Calculated properties

At the Boltzmann equation in PET-MAD, on a structure that the potential relaxed and DFT didn't level, Cd1 Mg3 Sb8 (space group No. 21) (temperature: 300) shows a MLIP-BTE lattice thermal conductivity κL in the best-conducting direction at room temperature of 2.32 W m⁻¹ K⁻¹, a smallest eigenvalue of κ_lat (ML potential, phonon BTE, T = 300 K) of 1.84 W m⁻¹ K⁻¹, a κph anisotropy ratio (max/min, 300 K, MLFF + BTE) of 1.27, a Tr(κL)/3 of the isotope-pure crystal at room temperature from the phonon Boltzmann equation with an ML interatomic potential of 2.06 W m⁻¹ K⁻¹, an average phonon linewidth as a percentage of frequency at room temperature from a BTE calculation with a machine learning potential (MLP) of 1.33 % and a wave-like tunneling fraction of κL at room temperature from the Boltzmann transport equation with a machine learning potential of 3.52 %. According to Boltzmann equation in PET-MAD, on a structure that the potential relaxed and DFT didn't, Cu6 In3 Lu2 O12 Sc1 (space group No. 162) (temperature: 300, grain: 50) has a MLIP-BTE lattice thermal conductivity κL in the best-conducting direction at room temperature of 12.09 W m⁻¹ K⁻¹, a smallest eigenvalue of κ_lat (ML potential, phonon BTE, T = 300 K) of 8.20 W m⁻¹ K⁻¹, a κph anisotropy ratio (max/min, 300 K, MLFF + BTE) of 1.47, a Tr(κL)/3 of the isotope-pure crystal at room temperature from the phonon Boltzmann equation with an ML interatomic potential of 10.92 W m⁻¹ K⁻¹, an average phonon linewidth as a percentage of frequency at room temperature from a BTE calculation with a machine learning potential (MLP) of 1.44 % and a four-phonon scattering fraction for heat-carrying phonons at room temperature (BTE, MLIP) of 11.5 %.